r2SCAN meta-GGA predicts that KCuRuF7 (C2/c, no. 15) has a largest atomic moment of 1.19 μB, a magnetisation of 0.00 T and a lead of parallel spins over the best other order of -3 meV per magnetic atom.

DFT (PBE) gives Ta2Fe (Fddd, no. 70) a largest atomic moment of 0.60 μB, a magnetisation of 0.14 T, a size of the spin polarisation at Fermi level of 8 % and a lead of parallel spins over the best other order of 1.1 meV per magnetic atom.

DFT (PBE) gives Fe2NiBe3 (P63/mmc) a largest atomic moment of 2.04 μB, a magnetisation of 0.83 T, a size of the spin polarisation at Fermi level of 20 % and a lead of parallel spins over the best other order of 27 meV per magnetic atom.

r2SCAN meta-GGA gives NbFe4Si2 (P4_2/mnm, no. 136) a largest atomic moment of 2.42 μB, a magnetisation of 1.21 T, a size of the spin polarisation at Fermi level of 6 % and a lead of parallel spins over the best other order of 29 meV per magnetic atom.

r²SCAN+U+rVV10 predicts that CrVI3Cl (C2/c, no. 15) has a largest atomic moment of 3.44 μB, a magnetisation of 0.00 T and a lead of parallel spins over the best other order of -23.5 meV per magnetic atom.

r2SCAN meta-GGA predicts that KMn2Zn2As3 (P-4m2, no. 115) has a largest atomic moment of 3.99 μB, a magnetisation of 0.00 T and a lead of parallel spins over the best other order of -235.4 meV per magnetic atom.

r²SCAN+rVV10 predicts that Ba3MgN (P6_3/mmc, no. 194) has a largest atomic moment of 0.03 μB, a magnetisation of 0.02 T, a size of the spin polarisation at Fermi level of 23 % and a lead of parallel spins over the best other order of 32.1 meV per magnetic atom.

r²SCAN+U predicts that Sr3Co2O7 (I4/mmm, no. 139) (remark: the magnetic order is undecided) has a largest atomic moment of 2.49 μB, a magnetisation of 0.47 T, a size of the spin polarisation at Fermi level of 99 % and a lead of parallel spins over the best other order of 0.0 meV per magnetic atom.

r2SCAN meta-GGA predicts that TiMnP (Pnma, no. 62) has a largest atomic moment of 2.33 μB, a magnetisation of 0.61 T, a size of the spin polarisation at Fermi level of 54 % and a lead of parallel spins over the best other order of 38 meV per magnetic atom.

Measurements on LiFeO2 (tetragonal, I41/amd) find an ordered moment of 4.5 μB (for Fe, 77 K). r²SCAN+U gives lithium iron(III) oxide (Fd-3m, no. 227) a largest atomic moment of 4.01 μB and a magnetisation of 1.59 T.

r2SCAN meta-GGA gives YSc2Ge (P4/mmm, no. 123) a largest atomic moment of 0.24 μB, a magnetisation of 0.00 T, a size of the spin polarisation at Fermi level of 0.0 % and a lead of parallel spins over the best other order of -2 meV per magnetic atom.

r2SCAN meta-GGA gives MnRuRhSb (F-43m) a largest atomic moment of 3.92 μB, a magnetisation of 0.96 T, a size of the spin polarisation at Fermi level of 94 % and a lead of parallel spins over the best other order of 137 meV per magnetic atom.